DFT results

Crystal; Space group; System; Theory; Ionization energy [eV]
hexagonal Rb2NaAs(11-20) surface; P6_3/mmc, hexagonal; film thickness 10.8 Å; r2SCAN+D4; 2.59
orthorhombic VO2(1 1 0) surface; Cmcm, orthorhombic; film thickness 14.0 Å; r2SCAN; 4.41